Simulation summary

According to PET-OMAD-S (machine-learned potential), CsLaTe2 in C2/m has a volume of 41.7 A^3/atom.

According to PBEsol+D3(BJ), the (100) surface of SrAu2SnS4 in I222 (16.2 Å film) (remark: doubtful: it includes the strain energy of another functional's geometry) has a surface energy γ of 0.84 J/m².

According to HSE06, a CoO$_{6}$PbRu(11-20) slab in P312, no. 149 (5.0 Å thick layer) has a net magnetic moment μ of 0.33 μB per atom.

At the DD-r2SCANH level, Cl$_{2}$F$_{2}$PdRb$_{2}$ in Pmm2, no. 25 (remark: doubtful) shows a theoretical largest gap near E$_{F}$ of 6.009 eV.

At the r2SCAN level, a two-dimensional crystal of CuGeO$_{3}$ in C2/m, no. 12 (1-layer) (remark: not the ground state) shows an electron affinity χ of 5.62 eV.

At the r2SCAN level, a neutral O vacancy defect (Vac$_{O}$) in Ag$_{2}$LaO$_{4}$ in C2/c, no. 15 (28-atom supercell) shows an electronic density of states near the Fermi level (within about 0.4 eV) of 0.350 states/eV per atom.

At the r2SCAN level, a neutral In-on-Ni antisite (site 4 of 4) in Ni9In2Sb in P4/mmm (48-atom cell) shows an average nearest-neighbor outward relaxation at the defect site of 0.082 Å and a maximum host-atom displacement of 0.204 Å.

According to rev-vdW-DF2, a CGe$_{6}$Si(11-20) slab in R3m, no. 160 (5.7 Å thick layer) (remark: doubtful: it includes the strain energy of another functional's geometry) has a surface energy γ of 0.77 J/m².